First-principles data

We ran optB88-vdW on rev-vdW-DF2 geometries on an ordered monolayer of the aminosilane C8H21NSi (O-H* + R-SiMe2(NMe2) → O-SiMe2R* + HNMe2, R = butyl) on hydroxylated α-Al2O3(1-102), with 4.1 terminal OH and 4.1 bridging OH per nm² (2.74 molecules per nm², 2 per cell) (remark: not checked against measurements) and found that its average reaction energy per adsorbate (uncoated surface and gas as reference, negative = favourable) is -1.31 eV.
When an ordered monolayer of the carboxylic acid C7H6O2 (R-COOH → RCOO* + H*, R = phenyl, H* on a surface anion) on bare rutile GeO2(110) (3.74 molecules per nm², 2 per cell) is calculated with r2SCAN+rVV10 on rev-vdW-DF2 geometries (remark: not checked against measurements; sensitive to the slab's thickness), the average reaction energy per adsorbate (uncoated surface and gas as reference, negative = favourable) is -2.46 eV.
We ran BEEF-vdW on rev-vdW-DF2 geometries on an ordered monolayer of the thiol C11H24OS (R-SH → RS* + ½ H2, R = 11-hydroxyundecyl) on uncoated NiAl(110) substrate (3.46 molecules/nm², 2 per cell) (remark: not checked against measurements) and found that its average reaction energy per adsorbate (uncoated surface and gas as reference, negative = favourable) is -1.52 eV and its bare-substrate work function is 4.89 eV.
We ran rev-vdW-DF2 on an ordered monolayer of the sulfonic acid C8H18O3S (R-SO3H → RSO3* + H*, R = octyl, H* on a surface anion) on uncoated MgO(100) substrate (3.25 molecules/nm², 2 per cell) (remark: not checked against measurements) and found that its average reaction energy per adsorbate (uncoated surface and gas as reference, negative = favourable) is -2.62 eV and its monolayer formation energy per unit area from the uncoated surface and the gas (negative if favourable) is -8.5 eV/nm².